Simulation summary

Ga2Pt4FeMn (space group P4/mmm), aluminum-on-iron substitution (Al_Fe), 1 in every 4 substituted
functional: r²SCAN
lattice parameter along the a axis: 3.979 angstrom
c-axis lattice parameter: 7.327 angstrom
doped-site bond distance d_avg, averaged over the 12 nearest neighbours: 2.731 angstrom
ΔV_atom/V_atom: 0.427 %

MoSi2-type Au2Al (space group I4/mmm), Mo substituting for Al, 1 in 9
functional: r²SCAN
lattice parameter along the a axis: 3.385 angstrom
c-axis lattice parameter: 8.635 angstrom
doped-site bond distance d_avg, averaged over the 14 nearest neighbours: 2.963 angstrom
ΔV_atom/V_atom: 0.667 %

monoclinic In2Ge2O7, silicon-on-germanium substitution (Si_Ge), 1 in every 6 substituted
functional: HSE06
lattice parameter along the a axis: 6.654 angstrom
b-axis lattice constant: 8.813 angstrom
c-axis lattice parameter: 4.911 angstrom
doped-site bond distance d_avg, averaged over the 4 nearest neighbours: 1.636 angstrom
ΔV_atom/V_atom: -1.464 %

CuSr2O3 (space group Immm), hydrogen-on-oxygen substitution (H_O) (next to 2 Cu), 6.67% H-doped
functional: r²SCAN
lattice parameter along the a axis: 3.513 angstrom
b-axis lattice constant: 3.903 angstrom
c-axis lattice parameter: 12.64 angstrom
doped-site bond distance d_avg, averaged over the 2 nearest neighbours: 1.858 angstrom
ΔV_atom/V_atom: -0.140 %